Computed values

According to GGA-PBEsol, triclinic ordered KAlSe<sub>0.5</sub>S<sub>1.5</sub> (P1) has a polycrystalline shear wave velocity of 1.768 km s⁻¹ and an elastic Debye temperature θ<sub>D</sub> of 188.5 K.
According to r²SCAN, TaRh2Ru (P4/mmm) has a calculated VBM–CBM gap of 0.00 eV.